crystal & space group & functional & result \\
\hline
orthorhombic N5Sr5Ta & Pbcm, No. 57 & r2SCAN & gap slope with pressure 10.8 meV/GPa; computed gap slope with log volume -0.86 eV; computed least direct gap slope with log volume -0.96 eV; hydrostatic bulk modulus 79.7 GPa \\
orthorhombic GePTe & Pnna, No. 52 & r²SCAN+rVV10 & gap slope with pressure -302 meV/GPa; computed gap slope with log volume 4.06 eV; computed least direct gap slope with log volume 1.93 eV; hydrostatic bulk modulus 13.5 GPa \\
monoclinic La11O24Y5 & C2, No. 5 & r2SCAN & gap slope with pressure -2.0 meV/GPa; computed gap slope with log volume 0.25 eV; computed least direct gap slope with log volume -0.31 eV; hydrostatic bulk modulus 124 GPa \\
Fe3Sb4O6F6 & R3m & r²SCAN+U & gap slope with pressure -54.1 meV/GPa; computed gap slope with log volume 3.96 eV; computed least direct gap slope with log volume 3.96 eV; log moment slope with log volume 0.04; hydrostatic bulk modulus 73.1 GPa \\
triclinic CuGeIn2O6 & P1, No. 1 & r2SCAN & gap slope with pressure -11.8 meV/GPa; computed gap slope with log volume 1.89 eV; computed least direct gap slope with log volume 1.65 eV; log moment slope with log volume 0.12; hydrostatic bulk modulus 160 GPa \\
triclinic C10H12CdN4O4 & P-1, No. 2 & r²SCAN+rVV10 & gap slope with pressure -50.6 meV/GPa; computed gap slope with log volume 0.64 eV; computed least direct gap slope with log volume 0.53 eV; hydrostatic bulk modulus 12.7 GPa \\
tetragonal AgCaF6Fe & P4_2nm, No. 102 & r²SCAN+U & gap slope with pressure -51.7 meV/GPa; computed gap slope with log volume 3.82 eV; computed least direct gap slope with log volume 3.82 eV; log moment slope with log volume 0.03; hydrostatic bulk modulus 73.9 GPa \\
orthorhombic GaKO6Se2 & Pnma, No. 62 & r2SCAN & gap slope with pressure 25.0 meV/GPa; computed gap slope with log volume -0.97 eV; computed least direct gap slope with log volume -0.97 eV; hydrostatic bulk modulus 38.7 GPa \\